First-principles data

[r²SCAN] Hf1 Mg1 (space group P-3m1, No. 164): modulus of the hafnium nuclear quadrupole coupling e²Qq/h = 1307 MHz, highest NQR transition frequency for Hf = 280 MHz
[r²SCAN] Ga1 Pt3 Ti1 (space group C2/c, No. 15): modulus of the gallium nuclear quadrupole coupling e²Qq/h = 7.98 MHz, highest NQR transition frequency for Ga = 4.31 MHz
[r²SCAN] Pd1 Ru1 Zr4 (space group Cmmm, No. 65): modulus of the palladium nuclear quadrupole coupling e²Qq/h = 41.8 MHz, highest NQR transition frequency for Pd = 12.5 MHz
[r²SCAN] Ni2 P2 Zn1 (space group C2/m, No. 12): modulus of the zinc nuclear quadrupole coupling e²Qq/h = 24.0 MHz, highest NQR transition frequency for Zn = 7.09 MHz, P-site Vzz = 4.62 ×10²¹ V/m², electric field gradient asymmetry η at the phosphorus nucleus = 0.84
[r2SCAN+rVV10] C15H20BrNO3 (space group P2_1, No. 4): modulus of the bromine nuclear quadrupole coupling e²Qq/h = 553 MHz, highest NQR transition frequency for Br = 277 MHz
[r2SCAN+rVV10] K2 Lu1 Na1 P2 (space group Ibam, No. 72): modulus of the sodium nuclear quadrupole coupling e²Qq/h = 2.22 MHz, highest NQR transition frequency for Na = 1.27 MHz, Lu-site Vzz = -13.9 ×10²¹ V/m², electric field gradient asymmetry η at the lutetium nucleus = 0.46, modulus of the lutetium nuclear quadrupole coupling e²Qq/h = 1176 MHz, highest NQR transition frequency for Lu = 247 MHz
[r²SCAN] C1 Cu1 Na2 O7 P1 (space group P2_1/m, No. 11): modulus of the copper nuclear quadrupole coupling e²Qq/h = 22.4 MHz, highest NQR transition frequency for Cu = 11.6 MHz, C-site Vzz = 2.93 ×10²¹ V/m², electric field gradient asymmetry η at the carbon nucleus = 0.34, P-site Vzz = 0.49 ×10²¹ V/m², electric field gradient asymmetry η at the phosphorus nucleus = 0.12
[r²SCAN] In1 Pd6 Zn1 (space group P4/mmm, No. 123): modulus of the indium nuclear quadrupole coupling e²Qq/h = 20.9 MHz, highest NQR transition frequency for In = 3.48 MHz
[r²SCAN] Ba1 Li1 N3 Np1 (space group Cmcm, No. 63): modulus of the barium nuclear quadrupole coupling e²Qq/h = 103 MHz, highest NQR transition frequency for Ba = 51.9 MHz
[r²SCAN] Mg1 Pd2 Sr1 Zn2 (space group P-3m1, No. 164): modulus of the magnesium nuclear quadrupole coupling e²Qq/h = 4.19 MHz, highest NQR transition frequency for Mg = 1.26 MHz, Pd-site Vzz = 2.16 ×10²¹ V/m², electric field gradient asymmetry η at the palladium nucleus = 0.00, modulus of the palladium nuclear quadrupole coupling e²Qq/h = 34.4 MHz, highest NQR transition frequency for Pd = 10.3 MHz
[r2SCAN+rVV10] Rb8Zr6GeBr20 (space group Fm-3m): modulus of the zirconium nuclear quadrupole coupling e²Qq/h = 32.2 MHz, highest NQR transition frequency for Zr = 9.66 MHz, Ge-site Vzz = 0.00 ×10²¹ V/m²
[r²SCAN] Li2PtH2 (space group Immm): modulus of the hydrogen nuclear quadrupole coupling e²Qq/h = 0.093 MHz, highest NQR transition frequency for H = 0.071 MHz
[r2SCAN+rVV10] C13H9ClF5N (space group Pc, No. 7): modulus of the chlorine nuclear quadrupole coupling e²Qq/h = 7.70 MHz, highest NQR transition frequency for Cl = 4.08 MHz
[r²SCAN] La1 N1 Ni1 P1 (space group P4/nmm, No. 129): modulus of the nickel nuclear quadrupole coupling e²Qq/h = 1.84 MHz, highest NQR transition frequency for Ni = 0.922 MHz, P-site Vzz = 4.19 ×10²¹ V/m², electric field gradient asymmetry η at the phosphorus nucleus = 0.00, N-site Vzz = 2.61 ×10²¹ V/m², electric field gradient asymmetry η at the nitrogen nucleus = 0.00
[r²SCAN] Ge4 Hf2 Ni4 Sc1 (space group Immm, No. 71): modulus of the hafnium nuclear quadrupole coupling e²Qq/h = 856 MHz, highest NQR transition frequency for Hf = 174 MHz, Ni-site Vzz = 1.29 ×10²¹ V/m², electric field gradient asymmetry η at the nickel nucleus = 0.95, modulus of the nickel nuclear quadrupole coupling e²Qq/h = 5.06 MHz, highest NQR transition frequency for Ni = 2.88 MHz
[r2SCAN+U+rVV10] C4H8MnN2O6 (space group C2/c, No. 15): modulus of the manganese nuclear quadrupole coupling e²Qq/h = 6.82 MHz, highest NQR transition frequency for Mn = 1.98 MHz
[r²SCAN] Ac1 Ba2 Nb1 O6 (space group R-3, No. 148): modulus of the oxygen nuclear quadrupole coupling e²Qq/h = 0.941 MHz, highest NQR transition frequency for O = 0.255 MHz
[r2SCAN+rVV10] Ce2 In1 K2 S6 (space group C2/m, No. 12): modulus of the indium nuclear quadrupole coupling e²Qq/h = 100 MHz, highest NQR transition frequency for In = 16.6 MHz
[r²SCAN] As2 Ge1 O8 Sr1 (space group C2/m, No. 12): modulus of the germanium nuclear quadrupole coupling e²Qq/h = 20.6 MHz, highest NQR transition frequency for Ge = 3.42 MHz, As-site Vzz = -7.63 ×10²¹ V/m², electric field gradient asymmetry η at the arsenic nucleus = 0.03, modulus of the arsenic nuclear quadrupole coupling e²Qq/h = 57.4 MHz, highest NQR transition frequency for As = 28.7 MHz
[r²SCAN] Co2 In1 Zn1 (space group Pmmm, No. 47): modulus of the zinc nuclear quadrupole coupling e²Qq/h = 6.71 MHz, highest NQR transition frequency for Zn = 1.88 MHz, In-site Vzz = 1.73 ×10²¹ V/m², electric field gradient asymmetry η at the indium nucleus = 0.67, modulus of the indium nuclear quadrupole coupling e²Qq/h = 32.3 MHz, highest NQR transition frequency for In = 5.17 MHz
[r²SCAN] Sc2MnCo2 (space group Immm): modulus of the manganese nuclear quadrupole coupling e²Qq/h = 62.0 MHz, highest NQR transition frequency for Mn = 18.6 MHz, Co-site Vzz = 1.06 ×10²¹ V/m², electric field gradient asymmetry η at the cobalt nucleus = 0.92, modulus of the cobalt nuclear quadrupole coupling e²Qq/h = 10.8 MHz, highest NQR transition frequency for Co = 2.09 MHz
[r²SCAN] Nb4 Ta4 V1 (space group I4/mmm, No. 139): modulus of the niobium nuclear quadrupole coupling e²Qq/h = 3.87 MHz, highest NQR transition frequency for Nb = 0.640 MHz, V-site Vzz = 0.53 ×10²¹ V/m², electric field gradient asymmetry η at the vanadium nucleus = 0.20, modulus of the vanadium nuclear quadrupole coupling e²Qq/h = 0.662 MHz, highest NQR transition frequency for V = 0.141 MHz
[r2SCAN+rVV10] K1 Li1 Pb1 Se2 (space group C2/m, No. 12): modulus of the lithium nuclear quadrupole coupling e²Qq/h = 0.044 MHz, highest NQR transition frequency for Li = 0.023 MHz, Pb-site Vzz = -21.8 ×10²¹ V/m², electric field gradient asymmetry η at the lead nucleus = 0.07
[r2SCAN+rVV10] ordered Cs0.5K0.5BBr4 (space group P-3, No. 147): modulus of the potassium nuclear quadrupole coupling e²Qq/h = 0.556 MHz, highest NQR transition frequency for K = 0.278 MHz, B-site Vzz = -0.125 ×10²¹ V/m², electric field gradient asymmetry η at the boron nucleus = 0.00, modulus of the boron nuclear quadrupole coupling e²Qq/h = 0.123 MHz, highest NQR transition frequency for B = 0.061 MHz
[r²SCAN] Co2 Pd1 Sb4 Ti8 (space group I-42m, No. 121): modulus of the cobalt nuclear quadrupole coupling e²Qq/h = 13.9 MHz, highest NQR transition frequency for Co = 2.91 MHz, Pd-site Vzz = -1.08 ×10²¹ V/m², electric field gradient asymmetry η at the palladium nucleus = 0.00, modulus of the palladium nuclear quadrupole coupling e²Qq/h = 17.3 MHz, highest NQR transition frequency for Pd = 5.19 MHz
[r²SCAN] SrPdSn2Ge (space group I4mm): modulus of the palladium nuclear quadrupole coupling e²Qq/h = 51.7 MHz, highest NQR transition frequency for Pd = 15.5 MHz, Sn-site Vzz = 17.3 ×10²¹ V/m², electric field gradient asymmetry η at the tin nucleus = 0.37, Ge-site Vzz = -7.76 ×10²¹ V/m², electric field gradient asymmetry η at the germanium nucleus = 0.00
[r²SCAN] Ni1 Sc1 Sn3 (space group Cmmm, No. 65): modulus of the nickel nuclear quadrupole coupling e²Qq/h = 8.03 MHz, highest NQR transition frequency for Ni = 4.30 MHz
[r2SCAN+rVV10] C7H8Cl3N4ORe (space group P-1, No. 2): modulus of the oxygen nuclear quadrupole coupling e²Qq/h = 4.18 MHz, highest NQR transition frequency for O = 1.25 MHz
[r²SCAN] Sr2BiNbO6 (space group Pn-3): modulus of the niobium nuclear quadrupole coupling e²Qq/h = 2.95 MHz, highest NQR transition frequency for Nb = 0.491 MHz, O-site Vzz = 2.18 ×10²¹ V/m², electric field gradient asymmetry η at the oxygen nucleus = 0.94, modulus of the oxygen nuclear quadrupole coupling e²Qq/h = 1.35 MHz, highest NQR transition frequency for O = 0.360 MHz
[r²SCAN] ordered MgZr0.5Ti0.5 (space group P4mm, No. 99): modulus of the titanium nuclear quadrupole coupling e²Qq/h = 2.87 MHz, highest NQR transition frequency for Ti = 0.616 MHz
[r2SCAN+rVV10] Cl6 In1 Rb1 Zn2 (space group C2/c, No. 15): modulus of the zinc nuclear quadrupole coupling e²Qq/h = 12.4 MHz, highest NQR transition frequency for Zn = 3.60 MHz, In-site Vzz = -6.12 ×10²¹ V/m², electric field gradient asymmetry η at the indium nucleus = 0.48, modulus of the indium nuclear quadrupole coupling e²Qq/h = 114 MHz, highest NQR transition frequency for In = 18.7 MHz
[r²SCAN] Ca2 Mg1 Ni2 (space group C2/c, No. 15): modulus of the magnesium nuclear quadrupole coupling e²Qq/h = 6.81 MHz, highest NQR transition frequency for Mg = 1.94 MHz, Ni-site Vzz = 0.82 ×10²¹ V/m², electric field gradient asymmetry η at the nickel nucleus = 0.34, modulus of the nickel nuclear quadrupole coupling e²Qq/h = 3.23 MHz, highest NQR transition frequency for Ni = 1.64 MHz